First-principles data

At the r2SCAN meta-GGA level, Mg3SSe2 [Immm] shows a lowest optical phonon at the zone centre (negative if imaginary) of 111.6 cm⁻¹, a mean lattice thermal conductivity at 300 K of 6.131 W/(m K) and a mean lattice thermal conductivity at 300 K with a single isotope of each element of 6.248 W/(m K).
According to DFT-LDA, Rb2NaZnF6 [Fm-3m] has a theoretical band gap of 0.00 eV.
According to r2SCAN meta-GGA, TiMoNbIr [F-43m] has a density of 11.39 g/cm³, a mean distance to the nearest neighbour of 2.728 Å, a lattice constant a of 6.300 Å and a mean distance from the Mo site to its 8 nearest neighbours of 2.728 Å.
At the r2SCAN meta-GGA level, YAgSe2 [C2/m] shows a theoretical band gap of 2.14 eV.
At the HSE06+D3 level, BSCl [P21/m] (remark: without LO-TO splitting) shows a highest zone-center phonon of 957 cm-1.
At the HSE06 hybrid DFT level, Cd2HgZnTe4 [Pm] shows a theoretical band gap of 1.03 eV.
At the PBEsol+D3(BJ) level, KGaF3 [P-1] (remark: doubtful: it includes the strain energy of another functional's geometry) shows a formation energy of -2.55 eV/atom.
According to DFT (PBEsol), Cd2Mg3S3Se2 [R3m] has a bulk modulus of 54 GPa.
According to r2SCAN meta-GGA, ScGa2AlN4 [Pmm2] (+2% uniaxial strain along [100]) has an energy relative to the unstrained cell of 3.561 meV/atom and a uniaxial stress, positive in tension of 4.864 GPa.
According to r2SCAN+D3(BJ), HfTi2GeO8 [Cmm2] has a lowest optical phonon at the zone centre (negative if imaginary) of -95.18 cm⁻¹, a mean electronic relative permittivity of 5.573 and a long-wavelength refractive index (mean over directions) of 2.361.
According to r2SCAN meta-GGA, YHfInGa [F-43m] has a volume of 22.2 Å³/atom.
At the GFN1-xTB (tight binding) level, SnSi7 [R3m] (-2% biaxial strain in the (0001) plane) shows a theoretical band gap of 0.00 eV.
At the DFT-LDA level, Ti2VC2 [R-3m] shows a theoretical band gap of 0.00 eV.
At the PET-OMat-S (machine-learned potential) level, In4GaN5 [C2/m] shows a lowest optical phonon at the zone centre (negative if imaginary) of -30.00 cm⁻¹.
According to DFT (PBEsol), KNa2P [Pmmn] (+1.5% biaxial strain in the (001) plane, other dimensions held) has an energy relative to the unstrained cell of 1.790 meV/atom and a mean in-plane stress, positive in tension of 0.672 GPa.
According to HSE12s, GaAl3PSb3 [Cm] has a theoretical smallest direct gap of 1.125 eV and a hole mass (harmonic mean over directions) of 0.205 m_e.